First-principles data

SnInLiSe4 [I-4, No. 82]
functional: r2SCAN+rVV10
energy separation ΔE to the next valence band: 0.03 eV

C18H14N4S3 [C2/c, No. 15]
functional: r2SCAN+rVV10
energy separation ΔE to the next valence band: 0.24 eV

RbTaSi3O9 [P-6c2]
functional: DFT-r2SCAN
energy separation ΔE to the next valence band: 0.04 eV

C4H10O6Zn [C2/c, No. 15]
functional: r2SCAN+rVV10
energy separation ΔE to the next valence band: 0.00 eV

CaAgLiBr4 [Imma, No. 74]
functional: r2SCAN+rVV10
energy separation ΔE to the next valence band: 0.02 eV

UPb2Tl2Se6 [C2/m, No. 12]
functional: r2SCAN+rVV10
energy separation ΔE to the next valence band: 0.01 eV

ilmenite-type CdGeO3
functional: DFT-r2SCAN
energy separation ΔE to the next valence band: 0.00 eV

Cd2TlCs2Cl7 [I4/mmm, No. 139]
functional: r2SCAN+rVV10
energy separation ΔE to the next valence band: 0.02 eV

CuSrCsBr4 [P2_1/m, No. 11]
functional: r2SCAN+rVV10
energy separation ΔE to the next valence band: 0.00 eV

Hf3Sr2O8 [C2/m, No. 12]
functional: DFT-r2SCAN
energy separation ΔE to the next valence band: 0.07 eV

C10H5FN2 [P-1]
functional: r2SCAN+rVV10
energy separation ΔE to the next valence band: 0.19 eV

LiAgSn2Br6 [R3]
functional: r2SCAN+rVV10
energy separation ΔE to the next valence band: 0.19 eV

CaRb4F6 [R-3c, No. 167]
functional: DFT-r2SCAN
energy separation ΔE to the next valence band: 0.00 eV

BaSr3Ti4O12 [P4/mmm]
functional: DFT-r2SCAN
energy separation ΔE to the next valence band: 0.00 eV

C14H15N3 [P-1, No. 2]
functional: r2SCAN+rVV10
energy separation ΔE to the next valence band: 0.10 eV

RbOH·H2O [P2_1/c, No. 14]
functional: DFT-r2SCAN
energy separation ΔE to the next valence band: 0.01 eV

K3PO3S [P21/m]
functional: DFT-r2SCAN
energy separation ΔE to the next valence band: 0.00 eV

SrTiSiO5 [C2/c]
functional: DFT-r2SCAN
energy separation ΔE to the next valence band: 0.01 eV

C7H7N13O7 [P-1, No. 2]
functional: r2SCAN+rVV10
energy separation ΔE to the next valence band: 0.01 eV

Ag2TeI4 [I4/m]
functional: r2SCAN+rVV10
energy separation ΔE to the next valence band: 0.28 eV

CdMg2TeSe2 [Cmc2_1, No. 36]
functional: r2SCAN+rVV10
energy separation ΔE to the next valence band: 0.00 eV

TlScSe2O8 [C2/m, No. 12]
functional: DFT-r2SCAN
energy separation ΔE to the next valence band: 0.31 eV

C12H20MgN2 [P-1, No. 2]
functional: r2SCAN+rVV10
energy separation ΔE to the next valence band: 0.09 eV

6H-perovskite Ba4Sb2O9 [P6_3/mmc, No. 194]
functional: DFT-r2SCAN
energy separation ΔE to the next valence band: 0.00 eV

Ga2CaBr6 [R3, No. 146]
functional: r2SCAN+rVV10
energy separation ΔE to the next valence band: 1.00 eV

SnAlAgS4 [Imma, No. 74]
functional: DFT-r2SCAN
energy separation ΔE to the next valence band: 0.00 eV

Pd3Hf3Sb4 [I-43d, No. 220]
functional: DFT-r2SCAN
energy separation ΔE to the next valence band: 0.00 eV

GaP3O9 [P21/c]
functional: DFT-r2SCAN
energy separation ΔE to the next valence band: 0.00 eV

GaRh2Nb2Sb [I-42d, No. 122]
functional: DFT-r2SCAN
energy separation ΔE to the next valence band: 0.00 eV

Ga3NaO2F6 [P-3m1, No. 164]
functional: DFT-r2SCAN
energy separation ΔE to the next valence band: 0.15 eV

LiSbTeO6 [P-31c, No. 163]
functional: DFT-r2SCAN
energy separation ΔE to the next valence band: 0.00 eV

Bi3CsSe5 [Pnma, No. 62]
functional: r2SCAN+rVV10
energy separation ΔE to the next valence band: 0.00 eV